Calculated properties

According to r2SCAN+rVV10, La4AsP2Te (P2/m) has a bulk modulus of 73 GPa.
At the r2SCAN+U level, NiCu2O3 (Pmmn) shows a bulk modulus of 127 GPa.
At the DFT (r2SCAN) level, SnIn3Ba4 (Pmm2) shows a bulk modulus of 25 GPa.
According to DFT (r2SCAN), Al4ZnPd3Y2 (P-4m2) has a bulk modulus of 108 GPa.
According to DFT (r2SCAN), Sr3CaGe2 (Ibam) has a bulk modulus of 25 GPa.
At the DFT (r2SCAN) level, Ag2Au2Zn3 (C2/m) shows a bulk modulus of 112 GPa.
According to r2SCAN+rVV10, C24H40N2O4 (P-1) has a bulk modulus of 16 GPa.
According to r2SCAN+U+rVV10, NiRb2Cl6 (Fm-3m) has a bulk modulus of 20 GPa.
According to DFT (r2SCAN), Fe5Ga3Ge2 (Cmcm) has a bulk modulus of 123 GPa.
According to DFT (r2SCAN), AlZn4Cu (Fmmm) has a bulk modulus of 91 GPa.
According to DFT (r2SCAN), IrCuB (Fdd2) has a bulk modulus of 202 GPa.
At the r2SCAN+rVV10 level, VCl5 (P-1) shows a bulk modulus of 15 GPa.
At the DFT (r2SCAN) level, Heusler Pd2MgSb shows a bulk modulus of 119 GPa.
According to DFT (r2SCAN), ErPdSb (F-43m) has a bulk modulus of 100 GPa.
At the DFT (r2SCAN) level, Al6PdY (P4/mmm) shows a bulk modulus of 94 GPa.
At the DFT (r2SCAN) level, TiInCoS3 (P21/m) shows a bulk modulus of 32 GPa.